DFT results

We ran r²SCAN+SOC on AuSn₃Ta₁₂ [Fm3̄, No. 202] and found that its DOS within ~0.4 eV of E_F is 0.969 states/eV per atom.
We ran GGA-PBEsol on the V(Se)[0] defect in PtSe₆Ti₃ [R3̄, No. 148] (supercell of 30 atoms) and found that its DOS within ~0.4 eV of E_F is 0.568 states/eV per atom.
We ran r²SCAN+rVV10 on O substituting for C (site 1 of 2) in Nb2TiC3 [C2/m] (1 in 18) and found that its DOS within ~0.4 eV of E_F is 0.302 states/eV per atom.
When the Co(Fe) defect (site 1 of 4) in CrFe₈Nb₃ [Cm, No. 8] (1 of 24 replaced) is calculated with r²SCAN (remark: doubtful), the DOS within ~0.4 eV of E_F is 0.918 states/eV per atom, the spin polarisation near the Fermi level is 9.06 %, the net magnetic moment of the simulation cell (spin only) is 16.11 μ_B and the maximum spin magnetic moment on a single atom is 3.145 μ_B.
We ran vdW-DF2 on the V(Pt)[0] defect (next to 12 Pt) in AgPt₄ [R3̄m, No. 166] (supercell of 35 atoms) and found that its DOS within ~0.4 eV of E_F is 1.128 states/eV per atom.
We ran HSE06 on I substituting for Te in Nb3Te [Pm-3n] (1 in 8) and found that its DOS within ~0.4 eV of E_F is 0.427 states/eV per atom.
We ran HSE06 on MgIn9Ga2 [P4/mmm] and found that its DOS within ~0.4 eV of E_F is 0.368 states/eV per atom.
We ran GGA-PBEsol on CSi₉Sn₂ [P3m1, No. 156] and found that its DOS within ~0.4 eV of E_F is 0.173 states/eV per atom.
We ran GGA-PBEsol on the V(Lu)[0] defect in AlLuPt [Pnma, No. 62] (supercell of 24 atoms) and found that its DOS within ~0.4 eV of E_F is 0.463 states/eV per atom.
We ran HSE06 on S₉TaTeW₄ [R3m, No. 160] and found that its DOS within ~0.4 eV of E_F is 0.132 states/eV per atom.
When the V(Ti)[0] defect in GaTi₃ [Pm3̄n, No. 223] (supercell of 32 atoms) is calculated with HSE06, the DOS within ~0.4 eV of E_F is 0.821 states/eV per atom.
When the V(Eu)[0] defect in pyrochlore Eu₂Hf₂O₇ (supercell of 44 atoms) is calculated with EV93, the DOS within ~0.4 eV of E_F is 0.600 states/eV per atom, the spin polarisation near the Fermi level is 85.60 %, the net magnetic moment of the simulation cell (spin only) is 39 μ_B and the maximum spin magnetic moment on a single atom is 5.985 μ_B.
We ran r²SCAN+rVV10 on Fe2Pt3Ni3 [Pmmm] and found that its DOS within ~0.4 eV of E_F is 0.615 states/eV per atom, its spin polarisation near the Fermi level is -58.50 % and its maximum spin magnetic moment on a single atom is 3.436 μ_B.
When RbO8 [P4/mmm] is calculated with SOGGA, the DOS within ~0.4 eV of E_F is 0.404 states/eV per atom.
We ran GGA-PBEsol on Li substituting for Zn in BaAg2Zn2 [I4/mmm] (1 in 10) and found that its DOS within ~0.4 eV of E_F is 0.499 states/eV per atom.
When the Mg(Ti)[0] defect in AlMg₂S₈Ti₃ [R3̄m, No. 166] (supercell of 28 atoms) is calculated with r²SCAN, the DOS within ~0.4 eV of E_F is 0.316 states/eV per atom, the spin polarisation near the Fermi level is 91.37 %, the net magnetic moment of the simulation cell (spin only) is 4 μ_B and the maximum spin magnetic moment on a single atom is 0.739 μ_B.